A neutral Hf vacancy in BaHfS3 (Pnma) (Hf-rich) was studied in r²SCAN, where its defect formation enthalpy ΔH$_f$ equals 7.45 eV.